Calculated properties

[AM05] B2PN [Cm, no. 8] (remark: doubtful: it includes the strain energy of another functional's geometry): ΔHf = -0.46 eV per atom
[PBEsol] AlTa [P4/mmm, no. 123]: ΔHf = -0.22 eV per atom [observed: AlTa (phase not stated): formation enthalpy -19.2 kcal/mol (298 K)]
[MACE-MPA-0 (machine-learned potential)] CaSTe4 [Cmcm, no. 63]: ΔHf = -0.39 eV per atom
[r2SCAN] AlInSi [F-43m, no. 216] (remark: doubtful: it includes the strain energy of another functional's geometry): ΔHf = 0.33 eV per atom
[LDA+SOC] Zr2HfN3 [P-3m1, no. 164] (remark: doubtful: it includes the strain energy of another functional's geometry): ΔHf = -2.19 eV per atom
[PET-OMAD-S (machine-learned potential)] MgGeAs2 [I-42d, no. 122]: ΔHf = -0.23 eV per atom
[MACE-MPA-0 (machine-learned potential)] β-cristobalite-type GeO2 [I-42d, no. 122]: ΔHf = -1.80 eV per atom [observed: GeO2 (phase not stated): formation enthalpy -580 kJ/mol (298 K)]
[MACE-MPA-0 (machine-learned potential)] rock-salt CdTe [Fm-3m, no. 225]: ΔHf = -0.31 eV per atom [observed: CdTe (zincblende, F-43m): formation enthalpy -100 kJ/mol]
[r2SCAN] NbSiC2 [P3m1, no. 156]: ΔHf = -0.06 eV per atom
[LDA] Ru3Ni [P-6m2]: ΔHf = 0.07 eV per atom
[SevenNet-l3i5 (machine-learned potential)] Co2RuTa [P4/mmm, no. 123]: ΔHf = -0.23 eV per atom
[PBEsol] Ti3ZrC4 [Pm-3m, no. 221]: ΔHf = -0.84 eV per atom